DFT results

Task: estimate the HSE06 ΔSCF on r²SCAN+rVV10 geometries result for a surface O atom (bonded to Ga, and to W of the adsorbate; 0.6 Å below the adsorbate-free surface's top heavy atom) beside the adsorbed product of the step O-W(NtBu)2(NMe2)* + H2O → O-W(NtBu)2(OH)* + HNMe2 (earlier: W(NtBu)2(NMe2)2 binds at O-H and loses NMe2 as HNMe2) on a-InGaZnO₄ functionalized with OH at 6.9 groups/nm² (coverage 0.86 per nm²) (remark: its lab check passed, but had no case like this; one small patch, and a learned potential made the glass; the surface is metastable, as it has a lower form; the product may have lower forms).
Answer: core-level O 1s binding energy (from the vacuum level of the adsorbate-free surface, calibrated to one measured line) 535.48 eV and core-level O 1s binding-energy shift (relative to the substrate's own line) 0.95 eV

Q: What does HSE06 ΔSCF on r²SCAN+rVV10 geometries give for a surface O atom (bonded to 2 H and Al; donating an H bond to O; 0.3 Å below the adsorbate-free surface's top heavy atom) beside intact adsorbed MeOH on α-Al₂O₃(0001) after hydroxylation, with 5.1 OH/nm² in terminal and 5.1 OH/nm² in bridging positions (coverage 0.73 per nm²) (remark: a bond of the surface opens)?
A: The core-level O 1s binding energy (from the vacuum level of the adsorbate-free surface, calibrated to one measured line) is 539.79 eV and the core-level O 1s binding-energy shift (relative to the substrate's own line) is 3.30 eV.

Q: What does r²SCAN ΔSCF on r²SCAN+rVV10 geometries give for a surface O atom (bonded to 2 Hf, and to B of the adsorbate; level with the adsorbate-free surface's top heavy atom) beside intact adsorbed BF3 on clean (1̄11)-oriented monoclinic HfO₂ surface (coverage 0.76 per nm²) (remark: its lab check passed, but had no case like this)?
A: The core-level O 1s binding energy (from the vacuum level of the adsorbate-free surface, calibrated to one measured line) is 536.19 eV, the core-level O 1s binding-energy shift (relative to the substrate's own line) is 0.70 eV, the initial-state part of the O 1s shift (relative to the substrate's own line) is -0.28 eV and the final-state (screening) part of the O 1s shift (relative to the substrate's own line) is 0.98 eV.

Task: estimate the PBEsol ΔSCF on r²SCAN+rVV10 geometries result for a surface O atom (bonded to Si, and to Ga of the adsorbate; accepting an H bond from O; 0.4 Å below the adsorbate-free surface's top heavy atom) beside the adsorbed product of the step O-GaEt2* + O3 → O-GaEt(CH2CH2-OOOH)* (earlier: GaEt3 binds at O-H and loses Et as C2H6) on α-cristobalite SiO₂(101) with 4.9 Q³ silanols/nm² (coverage 0.61 per nm²) (remark: its lab check passed, but had no case like this; the product may have lower forms).
Answer: core-level O 1s binding energy (from the vacuum level of the adsorbate-free surface, calibrated to one measured line) 536.63 eV and core-level O 1s binding-energy shift (relative to the substrate's own line) -1.32 eV

Q: What does HSE06 ΔSCF on r²SCAN+rVV10 geometries give for an O atom (in CH3O3S; bonded to S, and to Sn of the surface) of the adsorbed product of the step OH* + MeSO3H → O3SMe* + H2O on hydroxylated rutile SnO₂(110) slab, 4.7 terminal OH and 4.7 μ-OH per nm² (coverage 0.78 per nm²) (remark: its lab check passed, but had no case like this; the product may have lower forms)?
A: The core-level O 1s binding energy (from the vacuum level of the adsorbate-free surface, calibrated to one measured line) is 537.39 eV and the core-level O 1s binding-energy shift (relative to the substrate's own line) is 1.36 eV.

Q: What does r²SCAN ΔSCF on r²SCAN+rVV10 geometries give for a surface O atom (bonded to 3 Zr, and to Si of the adsorbate; 1.1 Å below the adsorbate-free surface's top heavy atom) beside intact adsorbed SiH2(NHtBu)2 on hydroxylated (1̄11) face of monoclinic-phase ZrO₂ bearing 4.5 bridging OH groups per square nanometer (coverage 0.75 per nm²) (remark: its lab check passed, but had no case like this; a bond of the surface opens)?
A: The core-level O 1s binding energy (from the vacuum level of the adsorbate-free surface, calibrated to one measured line) is 535.29 eV, the core-level O 1s binding-energy shift (relative to the substrate's own line) is 0.63 eV, the initial-state part of the O 1s shift (relative to the substrate's own line) is 0.28 eV and the final-state (screening) part of the O 1s shift (relative to the substrate's own line) is 0.35 eV.

Task: estimate the PBEsol ΔSCF on r²SCAN+rVV10 geometries result for an O atom (bonded to C, and to Zn of the surface; accepting an H bond from O) of intact adsorbed hexafluoroacetylacetone (enol) on fluorinated hexagonal (wurtzite) ZnO(101̄0) with a surface F density of 11.9 nm⁻² (coverage 0.75 per nm²) (remark: its lab check passed, but had no case like this; the surface is metastable, as it has a lower form; at best metastable, as a reacted form is lower; a bond of the surface opens; less sure, as electrons probably drifted into a level that the hole pulls down).
Answer: core-level O 1s binding energy (from the vacuum level of the adsorbate-free surface, calibrated to one measured line) 539.30 eV and core-level O 1s binding-energy shift (relative to the substrate's own line) 2.11 eV

Task: estimate the r²SCAN ΔSCF on r²SCAN+rVV10 geometries result for an O atom (bonded to Mo) of intact adsorbed MoO2Cl2 on clean (110)-oriented In₀.₅Ga₀.₅As surface (coverage 0.69 per nm²) (remark: its lab check passed, but had no case like this; the alloy is an ordered stand-in; less sure, as electrons probably drifted into a level that the hole pulls down).
Answer: core-level O 1s binding energy (from the vacuum level of the adsorbate-free surface, calibrated to one measured line) 535.65 eV

Q: What does r²SCAN ΔSCF give for an O atom (bonded to 1 Al at 1.77 Å, 1 Hf at 1.99 Å and 1 Ti at 2.04 Å; bonded to the added Al; 2.0 Å into the monoclinic HfO2(010) from the electrode's outer plane) at Al on Hf's site (3.3 Å into the monoclinic HfO2(010) from the electrode's outer plane) in a stack of m-HfO₂(010) with TiN(001) top and bottom electrodes (remark: atoms' shifts narrowly missed their lab check; one small model of the interface; the stack has a lower, rebuilt form; the oxide's binding energies are probably too high)?
A: The core-level O 1s binding energy (from the Fermi level, calibrated to one measured line) is 530.75 eV.

Q: What does HSE06 ΔSCF on r²SCAN+rVV10 geometries give for a surface O atom (bonded to H and Si, and to Ga of the adsorbate; donating an H bond to N; level with the adsorbate-free surface's top heavy atom) beside intact adsorbed GaEt3 on β-Si₃N₄(0001) (6.0 OH/nm², 6.0 NH/nm²) (coverage 0.67 per nm²) (remark: its lab check passed, but had no case like this; the surface is metastable, as it has a lower form)?
A: The core-level O 1s binding energy (from the vacuum level of the adsorbate-free surface, calibrated to one measured line) is 537.97 eV.

Task: estimate the HSE06 ΔSCF on r²SCAN+rVV10 geometries result for an O atom (in C4H10AlO; bonded to C and Al) of the adsorbed product of the step Ge-H* + AlMe2(OiPr) → Ge-AlMe(OiPr)* + CH4 on H-terminated Ge(100)-(2×1) (one H per dimer atom) (coverage 0.78 per nm²) (remark: its lab check passed, but had no case like this; the product may have lower forms).
Answer: core-level O 1s binding energy (from the vacuum level of the adsorbate-free surface, calibrated to one measured line) 535.72 eV

Q: What does HSE06 ΔSCF on r²SCAN+rVV10 geometries give for an O atom (in CH3O; bonded to C, and to Si of the surface) of reacted HCHO (turned into CH3O (with H from the slab, on Si)) on (100)-oriented Si₀.₅Ge₀.₅ in the 2×1 dimer reconstruction with one chemisorbed H at every dimer atom (coverage 0.82 per nm²) (remark: one random arrangement of the alloy; other products may be lower)?
A: The core-level O 1s binding energy (from the vacuum level of the adsorbate-free surface, calibrated to one measured line) is 536.34 eV.

Q: What does r²SCAN ΔSCF on r²SCAN+rVV10 geometries give for a surface O atom (bonded to Ti; accepting an H bond from O; 0.4 Å below the adsorbate-free surface's top heavy atom) beside reacted Ti(NMe2)4 (turned into C8H25N4Ti (with H from the slab, on O)) on hydroxylated anatase TiO₂(001) at a terminal OH coverage of 4.7 nm⁻² (coverage 0.78 per nm²) (remark: its lab check passed, but had no case like this; the real surface's full reconstruction is left out; other products may be lower)?
A: The core-level O 1s binding energy (from the vacuum level of the adsorbate-free surface, calibrated to one measured line) is 535.03 eV, the core-level O 1s binding-energy shift (relative to the substrate's own line) is -0.62 eV, the initial-state part of the O 1s shift (relative to the substrate's own line) is -0.92 eV and the final-state (screening) part of the O 1s shift (relative to the substrate's own line) is 0.30 eV.

Q: What does r²SCAN ΔSCF on r²SCAN+rVV10 geometries give for a surface O atom (bonded to 3 Y, and to Ti of the adsorbate; 1.0 Å below the adsorbate-free surface's top heavy atom) beside the adsorbed product of the step O-H* + TiCl4 → O-TiCl3* + HCl on OH-terminated bixbyite Y₂O₃(111) with a bridging OH density of 3.1 nm⁻² (coverage 0.52 per nm²) (remark: its lab check passed, but had no case like this; the product may have lower forms)?
A: The core-level O 1s binding energy (from the vacuum level of the adsorbate-free surface, calibrated to one measured line) is 533.94 eV, the core-level O 1s binding-energy shift (relative to the substrate's own line) is 1.04 eV, the initial-state part of the O 1s shift (relative to the substrate's own line) is 1.09 eV and the final-state (screening) part of the O 1s shift (relative to the substrate's own line) is -0.05 eV.

Task: estimate the HSE06 ΔSCF on r²SCAN+rVV10 geometries result for an O atom (in C2H2F3O2; bonded to C, and to Si of the surface) of reacted CF3COOH (turned into C2H2F3O2 (with H from the slab, on Si)) on H–Si(111) (one Si–H bond per top-layer atom) (coverage 0.87 per nm²) (remark: other products may be lower).
Answer: core-level O 1s binding energy (from the vacuum level of the adsorbate-free surface, calibrated to one measured line) 536.83 eV

Q: What does HSE06 ΔSCF on r²SCAN+rVV10 geometries give for an O atom (bonded to O, and to Ga of the surface) of intact adsorbed O3 on clean (101̄0)-oriented GaN surface (coverage 1.01 per nm²) (remark: its lab check passed, but had no case like this; at best metastable, as a reacted form is lower; less sure, as electrons probably drifted into a level that the hole pulls down)?
A: The core-level O 1s binding energy (from the vacuum level of the adsorbate-free surface, calibrated to one measured line) is 536.65 eV.